Al₄Ca₇Ge₆ in Cmmm, element: H | DFT-r2SCAN | average binding energy of interstitial H 0.60 eV | volume expansion upon H insertion 0.4 % | hydrogen atoms accommodated per host formula unit 2
AlO₄V₂ in Fd3̄m, element: H | DFT-r2SCAN | average binding energy of interstitial H -0.55 eV | volume expansion upon H insertion 43.2 % | hydrogen atoms accommodated per host formula unit 4
O₁₄Ta₂Ti₃W in P2₁/m, element: H | r²SCAN+rVV10 | average binding energy of interstitial H 0.24 eV | volume expansion upon H insertion 4.1 % | hydrogen atoms accommodated per host formula unit 0.5
stannic sulfate in P2₁/c, element: H | DFT-HSE06 | average binding energy of interstitial H 0.66 eV | volume expansion upon H insertion 36.3 % | theoretical band gap after filling with hydrogen 5.17 eV